According to HSE06-D3(BJ)//r2SCAN+rVV10, the reaction I* + H* → HI(g) (recombinative desorption) at facing atoms of two dimer rows (Ge-I and Ge-H) on otherwise H-covered Ge(001)-2×1 (2.56 nm² cell) (remark: r2SCAN+rVV10 missed its lab check on barriers; no saddle was found) has a barrier height of 2.85 eV.